Computed values

1. RhSi2 (Fm-3m), on the lattice of RhGe2: rMS-RPBEl mean density of states in a window of roughly ±0.2 eV centred on E$_{F}$ 0.373 states/eV per atom, ⟨v$_{F}$⟩ 7.568 10⁵ m/s
2. Cr$_{4}$BC (I422), +1.6% isotropic strain within the (001) plane: AM05 mean density of states in a window of roughly ±0.2 eV centred on E$_{F}$ 0.870 states/eV per atom
3. InBi$_{2}$Se$_{4}$ (R$\bar{3}$m): rVV10 mean density of states in a window of roughly ±0.2 eV centred on E$_{F}$ 0.608 states/eV per atom, Voigt–Reuss–Hill shear modulus 14.91 GPa, Hill Young's modulus E$_{H}$ 39.89 GPa, elastic stiffness constant C$_{11}$ 66.70 GPa, elastic stiffness constant C$_{12}$ 31.85 GPa, elastic stiffness constant C$_{13}$ 31.68 GPa
4. LaCoSn (P4/nmm): PBEsol mean density of states in a window of roughly ±0.2 eV centred on E$_{F}$ 0.844 states/eV per atom, degree of spin polarisation around E$_{F}$ -1.00 %, maximum site-projected spin moment 0.679 μB, magnetocrystalline anisotropy K per atom (K > 0 for an easy axis) 0.024 meV/atom, K$_{MCA}$ (> 0 for an easy axis) 0.164 MJ/m³, m$_{L}$ (most magnetic element) 0.054 μB